Simulation summary

Within PBEsol on r2SCAN geometries, Cl on O's site (1.8 Å into the amorphous Al2O3 from the electrode's outer plane; nearest its centre are Cl at 0.0 Å, W at 2.4 Å and W at 2.4 Å) in a stack of amorphous Al2O3 between W(110) electrodes with 6.2 more O per nm² (remark: atoms' shifts narrowly missed their lab check; one small model of the interface; the stack has a lower, rebuilt form; includes a wider rearrangement of the stack; atoms move off their sites) is found to have an initial-state W 4f BE shift due to the defect for the atom with the lower of 2 distinct values 2.4 Å from its center of -0.10 eV, a defect-induced initial-state W 4f binding-energy shift for one atom 2.4 Å from the defect center (higher-valued of 2 site types at that distance) of 0.35 eV, an initial-state Al 2p binding energy shift due to the defect, for a single atom 2.5 Å from the defect centre of 0.23 eV, an initial-state O 1s binding energy shift due to the defect, for a single atom 2.6 Å from the defect centre of 0.46 eV, an initial-state O 1s binding energy shift due to the defect, for a single atom 2.7 Å from the defect centre of -0.18 eV and an initial-state Al 2p binding energy shift due to the defect, for a single atom 2.9 Å from the defect centre of -0.18 eV.